Computed values

AgInSeS (I2_12_12_1); HSE06 with spin–orbit coupling; intrinsic carrier conc. (T = 900 K): 1.4e+16 cm^-3
AgGaTeSe (Cc); r²SCAN with spin–orbit coupling (remark: The undoped crystal's own electrons and holes change the coefficient by 10 μV/K or more up to 10¹⁸ per cm³ at 900 K, and the second set's often at heavier doping and lower temperature too. Those values hang on the gap, and on giving electrons and holes the same relaxation time. r2SCAN usually makes a gap too narrow. HSE06 gives these bands a gap of 1.20 eV); intrinsic carrier conc. (T = 600 K): 8.3e+15 cm^-3; intrinsic carrier conc. (T = 900 K): 2e+17 cm^-3
CdIn2Se4 (I-42m); HSE06 with spin–orbit coupling; intrinsic carrier conc. (T = 900 K): 1.5e+15 cm^-3
Hf2N2Se (P6_3/mmc); r²SCAN with spin–orbit coupling (remark: The undoped crystal's own electrons and holes change the coefficient by 10 μV/K or more up to 10¹⁸ per cm³ at 900 K, and the second set's often at heavier doping and lower temperature too. Those values hang on the gap, and on giving electrons and holes the same relaxation time. r2SCAN usually makes a gap too narrow. HSE06 gives these bands a gap of 1.42 eV); intrinsic carrier conc. (T = 600 K): 6e+15 cm^-3; intrinsic carrier conc. (T = 900 K): 2.4e+17 cm^-3